DFT results

With BEEF-vdW on rev-vdW-DF2 geometries, we obtain for an ordered monolayer of the carboxylic acid C7HF5O2 (R-COOH → RCOO* + H*, R = pentafluorophenyl, H* on a surface anion) on bare GaN(10-10) (3.04 molecules per nm², 1 per cell) (remark: this kind of calculation missed its lab check; such changes were mostly too negative) a change in work function on coating (the step in the vacuum level, with no band bending) of -0.25 eV.